DFT results

crystal & space group & method & result \\
\hline
lead(IV) sulfide & I4/mcm, no. 140 & HSE06 hybrid DFT & calculated least direct gap 1.37 eV; calculated band gap with spin-orbit coupling 0.25 eV; calculated least direct gap with spin-orbit coupling 1.12 eV \\
zirconium ruthenium antimonide Zr$_{2}$Ru$_{3}$Sb$_{2}$ & R3m, no. 160 & HSE06 hybrid DFT & calculated least direct gap 1.34 eV; calculated band gap with spin-orbit coupling 1.15 eV; calculated least direct gap with spin-orbit coupling 1.29 eV \\
K$_{3}$ScGe$_{2}$O$_{7}$ & P6$_{3}$/mmc, no. 194 & HSE06 hybrid DFT & calculated least direct gap 4.88 eV; calculated band gap with spin-orbit coupling 4.88 eV \\
C6H4Cl4GaNSTe & P-1 & r²SCAN+rVV10 & calculated least direct gap 1.29 eV; calculated band gap with spin-orbit coupling 1.09 eV \\